## Ca₂LaBiO₆ in No. 14
r²SCAN results
shear modulus: 56.0 GPa
E-modulus: 145 GPa
ν: 0.29
D_calc: 5.89 g/cm3
bulk modulus B: 116 GPa
AU: 0.21

## Ca₄AuSnN₂ in No. 38
r²SCAN results
shear modulus: 31.0 GPa
E-modulus: 78.4 GPa
ν: 0.27
D_calc: 4.99 g/cm3
bulk modulus B: 55.0 GPa
AU: 0.49

## Er2CoAl3 in P63/mmc
r²SCAN results
shear modulus: 65.8 GPa
E-modulus: 159 GPa
ν: 0.21
D_calc: 7.18 g/cm3
bulk modulus B: 92.0 GPa
AU: 0.01

## KAu₄In₂ in No. 140
r²SCAN results
shear modulus: 22.4 GPa
E-modulus: 61.0 GPa
ν: 0.36
D_calc: 10.9 g/cm3
bulk modulus B: 65.7 GPa
AU: 0.54

## Sc₆FeGa₂ in No. 189
r²SCAN results
shear modulus: 42.4 GPa
E-modulus: 107 GPa
ν: 0.26
D_calc: 4.16 g/cm3
bulk modulus B: 73.1 GPa
AU: 0.47

## Tl₂SnS₃ in No. 12
r2SCAN+rVV10 results
shear modulus: 10.6 GPa
E-modulus: 28.2 GPa
ν: 0.33
D_calc: 6.36 g/cm3
bulk modulus B: 25.6 GPa
AU: 4.2
experiment: density = 6.34 g/cm³ (monoclinic)

## Ba4Bi3F17 in P1
r²SCAN results
shear modulus: 30.4 GPa
E-modulus: 79.8 GPa
ν: 0.31
D_calc: 6.58 g/cm3
bulk modulus B: 70.4 GPa
AU: 0.44

## MgZnO₂ in No. 122
r²SCAN results
shear modulus: 45.4 GPa
E-modulus: 123 GPa
ν: 0.35
D_calc: 4.28 g/cm3
bulk modulus B: 137 GPa
AU: 2.3

## ytterbium hexaboride (YbB₆) in No. 221
r²SCAN results
shear modulus: 89.7 GPa
E-modulus: 227 GPa
ν: 0.26
D_calc: 5.69 g/cm3
bulk modulus B: 161 GPa
AU: 4.3
experiment: density = 5.556 g/cm³ (300 K, X-ray), bulk modulus = 166 GPa (200 K, from elastic constants)

## C₆H₈CaN₂O₈S₂ in No. 2
r2SCAN+rVV10 results
shear modulus: 12.3 GPa
E-modulus: 32.2 GPa
ν: 0.32
D_calc: 1.99 g/cm3
bulk modulus B: 24.1 GPa
AU: 3.7

## Sr2CoCuSn4 in Amm2
r²SCAN results
shear modulus: 32.8 GPa
E-modulus: 82.0 GPa
ν: 0.25
D_calc: 6.35 g/cm3
bulk modulus B: 54.0 GPa
AU: 0.18

## dysprosium ruthenate (Dy₂Ru₂O₇) in No. 227
r²SCAN results
shear modulus: 97.7 GPa
E-modulus: 254 GPa
ν: 0.30
D_calc: 8.15 g/cm3
bulk modulus B: 213 GPa
AU: 0.00

## Tl₂Ti(IO₃)₆ in No. 148
r²SCAN results
shear modulus: 20.8 GPa
E-modulus: 50.7 GPa
ν: 0.22
D_calc: 5.76 g/cm3
bulk modulus B: 29.4 GPa
AU: 0.51

## Ba₈SrAu₄ in No. 12
r²SCAN results
shear modulus: 6.5 GPa
E-modulus: 16.8 GPa
ν: 0.30
D_calc: 5.02 g/cm3
bulk modulus B: 14.0 GPa
AU: 0.33

## KCuNpS₃ in No. 63
r²SCAN results
shear modulus: 20.5 GPa
E-modulus: 51.9 GPa
ν: 0.26
D_calc: 5.07 g/cm3
bulk modulus B: 32.2 GPa
AU: 4.1

## ZrRhIrGa in No. 119
r²SCAN results
shear modulus: 81.9 GPa
E-modulus: 218 GPa
ν: 0.33
D_calc: 12.1 g/cm3
bulk modulus B: 211 GPa
AU: 0.76

## potassium triniobate (KNb₃O₈) in No. 63
r²SCAN results
shear modulus: 25.7 GPa
E-modulus: 68.4 GPa
ν: 0.33
D_calc: 4.08 g/cm3
bulk modulus B: 60.6 GPa
AU: 3.4

## MnIn₃O₆ in No. 148
r2SCAN+U results
shear modulus: 64.8 GPa
E-modulus: 172 GPa
ν: 0.33
D_calc: 6.60 g/cm3
bulk modulus B: 165 GPa
AU: 0.30

## CrVMo₂O₆ in No. 146
r2SCAN+U results
shear modulus: 83.6 GPa
E-modulus: 221 GPa
ν: 0.32
D_calc: 5.92 g/cm3
bulk modulus B: 209 GPa
AU: 0.35

## YZr₆Sn₄ in No. 166
r²SCAN results
shear modulus: 30.9 GPa
E-modulus: 83.9 GPa
ν: 0.36
D_calc: 7.13 g/cm3
bulk modulus B: 96.8 GPa
AU: 5.0

## HfZr₃Zn₈ in No. 156
r²SCAN results
shear modulus: 71.9 GPa
E-modulus: 179 GPa
ν: 0.24
D_calc: 8.20 g/cm3
bulk modulus B: 116 GPa
AU: 0.01

## YGaF₆ in No. 225
r²SCAN results
shear modulus: 40.4 GPa
E-modulus: 106 GPa
ν: 0.32
D_calc: 3.39 g/cm3
bulk modulus B: 97.7 GPa
AU: 5.4

## Nb₃Mn₈Ga in No. 160
r²SCAN results
shear modulus: 78.2 GPa
E-modulus: 181 GPa
ν: 0.16
D_calc: 7.64 g/cm3
bulk modulus B: 87.1 GPa
AU: 0.07

## BaLaS2 in P63/mmc
r2SCAN+rVV10 results
shear modulus: 34.9 GPa
E-modulus: 88.3 GPa
ν: 0.27
D_calc: 4.99 g/cm3
bulk modulus B: 62.9 GPa
AU: 0.32